Calculated properties

- Ca2O4Sn (Pbam), element: Sn: r2SCAN, calibrated ¹¹⁹Sn isomer shift 0.27 mm/s